Computed values

* W (100) (Im-3m) covered by TiSi (210) (Pnma): r2SCAN+rVV10 interface separation energy 4.31 J m-2, shortest interfacial contact distance 2.39 Å, contact potential difference 0.0230 eV
* AlAs (111)A (F-43m) covered by LaNbO₄ (22-1) (C2/c): r2SCAN+rVV10 interface separation energy 1.49 J m-2, shortest interfacial contact distance 1.75 Å, interface dipole (ID) -0.437 eV
* Cu(001) on HfO2(−111) (baddeleyite structure): r2SCAN+rVV10 (remark: this method failed a lab check: a work of adhesion's change between two substrates) work of interfacial separation per unit area 1.09 J m-2, effective work of adhesion min(W_sep, 2γ_metal) 1.09 J m-2, Young's contact angle 117 degrees
* AlSb (110) (F-43m) covered by Cu₂HgGeS₄ (110) (I-42m): r2SCAN+rVV10 interface separation energy 1.13 J m-2, shortest interfacial contact distance 2.26 Å, interface dipole (ID) 0.981 eV
* La₂O₂S (0001) (P-3m1) covered by ZrSi₂ (021) (Cmcm): r2SCAN+rVV10 (remark: this method failed a lab check: work of separation) interface separation energy 0.988 J m-2
* BaAu₂O₄ (110) (I4₁/a) covered by BN (0001) (P6₃/mmc): r2SCAN+rVV10 interface separation energy 0.520 J m-2, shortest interfacial contact distance 2.92 Å, interface dipole (ID) -0.433 eV
* Ru (10-10) (P6₃/mmc) covered by HoS (100) (Fm-3m): r2SCAN+rVV10 interface separation energy 2.77 J m-2, shortest interfacial contact distance 2.48 Å, contact potential difference -2.47 eV
* Cu (110) (Fm-3m) covered by LaBi (100) (Fm-3m), coincidence cell 4: r2SCAN+rVV10 interface separation energy 1.64 J m-2, shortest interfacial contact distance 2.59 Å, contact potential difference -0.790 eV
* CdSe (110) (F-43m) covered by Au (111) (Fm-3m): r2SCAN+rVV10 (remark: this method failed a lab check: work of separation) interface separation energy 0.862 J m-2
* W (110) (Im-3m) covered by TaGe₂ (10-10) (P6₂22): r2SCAN+rVV10 interface separation energy 4.36 J m-2, shortest interfacial contact distance 2.47 Å, contact potential difference -0.932 eV
* YZn (110) (Pm-3m) covered by Mo₃Ge (110) (Pm-3n): r2SCAN+rVV10 interface separation energy 3.72 J m-2, shortest interfacial contact distance 2.62 Å, contact potential difference 0.155 eV
* YPt₂ (110) (Fd-3m) covered by NdHg (110) (Pm-3m): r2SCAN+rVV10 interface separation energy 2.90 J m-2, shortest interfacial contact distance 2.72 Å, contact potential difference -0.957 eV
* XeF₂ (101) (I4/mmm) covered by SnSe (010) (Cmcm): r2SCAN+rVV10 interface separation energy 2.25 J m-2, shortest interfacial contact distance 1.99 Å, interface dipole (ID) -2.73 eV
* KZnF₃ (100) (Pm-3m) covered by NbN (100) (Fm-3m): r2SCAN+rVV10 (remark: this method failed a lab check: work of separation) interface separation energy 1.25 J m-2
* P4/nmm CuMnAs(001) on I-42d CuInTe2(001): r2SCAN+rVV10 (remark: this method failed a lab check: work of separation) interface separation energy 1.99 J m-2
* ThP (100) (Fm-3m) covered by ScRh₃ (100) (Pm-3m), coincidence cell 2: r2SCAN+rVV10 interface separation energy 3.64 J m-2, shortest interfacial contact distance 2.28 Å, contact potential difference 2.07 eV